{"formula": "Li2PaBr6", "sg": "P-31c, trigonal", "xc": "r2SCAN+rVV10", "electron DOS effective mass [m_0]": 12, "N_c at 300 K [cm⁻³]": 1e+21, "gap to the next-higher conduction band in the same spin channel [eV]": 0.00, "energy of the opposite-spin conduction band minimum above the CBM [eV]": 0.41, "hole DOS effective mass [m_0]": 28, "VB effective density of states at 300 K [cm⁻³]": 3.7e+21}
{"formula": "Ba2GaNbO6", "sg": "Fm-3m, cubic", "xc": "r2SCAN", "electron DOS effective mass [m_0]": 7.8, "N_c at 300 K [cm⁻³]": 5.5e+20, "energy separation to the next conduction band [eV]": 0.00, "effective mass of holes [m_0]": 2.0, "hole DOS effective mass [m_0]": 6.9, "VB effective density of states at 300 K [cm⁻³]": 4.5e+20}
{"formula": "Na5GdMo4O16", "sg": "I4_1/a, tetragonal", "xc": "r2SCAN", "electron DOS effective mass [m_0]": 4.4, "N_c at 300 K [cm⁻³]": 2.3e+20, "gap to the next-higher conduction band in the same spin channel [eV]": 0.01, "energy of the opposite-spin conduction band minimum above the CBM [eV]": 0.01, "effective mass of holes [m_0]": 13, "hole DOS effective mass [m_0]": 11}
{"formula": "CaY2O4", "sg": "Fd-3m, cubic", "xc": "r2SCAN", "electron DOS effective mass [m_0]": 1.2, "N_c at 300 K [cm⁻³]": 3.3e+19, "energy separation to the next conduction band [eV]": 0.00, "effective mass of holes [m_0]": 2.0, "hole DOS effective mass [m_0]": 8.5, "VB effective density of states at 300 K [cm⁻³]": 6.2e+20}
{"formula": "Pb2Mo(PO4)(P2O7)", "sg": "P2_1/c, monoclinic", "xc": "r2SCAN+U", "electron DOS effective mass [m_0]": 3.9, "N_c at 300 K [cm⁻³]": 1.9e+20, "gap to the next-higher conduction band in the same spin channel [eV]": 0.00, "effective mass of holes [m_0]": 12, "hole DOS effective mass [m_0]": 11, "VB effective density of states at 300 K [cm⁻³]": 9.2e+20}
{"formula": "YCdIO6", "sg": "P-31c, trigonal", "xc": "r2SCAN", "electron DOS effective mass [m_0]": 0.41, "N_c at 300 K [cm⁻³]": 6.7e+18, "energy separation to the next conduction band [eV]": 1.24, "effective mass of holes [m_0]": 4.7, "hole DOS effective mass [m_0]": 13, "VB effective density of states at 300 K [cm⁻³]": 1.2e+21}
{"formula": "RhPS", "sg": "Pca2_1, orthorhombic", "xc": "r2SCAN", "electron DOS effective mass [m_0]": 1.6, "N_c at 300 K [cm⁻³]": 5.1e+19, "energy separation to the next conduction band [eV]": 0.06, "effective mass of holes [m_0]": 0.67, "hole DOS effective mass [m_0]": 2.6, "VB effective density of states at 300 K [cm⁻³]": 1.1e+20}
{"formula": "CoHf6Cl15", "sg": "Im-3m, cubic", "xc": "r2SCAN", "electron DOS effective mass [m_0]": 3.1, "N_c at 300 K [cm⁻³]": 1.4e+20, "energy separation to the next conduction band [eV]": 0.00, "effective mass of holes [m_0]": 1.2, "hole DOS effective mass [m_0]": 2.4, "VB effective density of states at 300 K [cm⁻³]": 9.2e+19}